Calculated properties

Ti2N2Se in P-3m1 | hybrid DFT (HSE06) (remark: doubtful: it includes the strain energy of another functional's geometry) | heat of formation: -1.45 eV per atom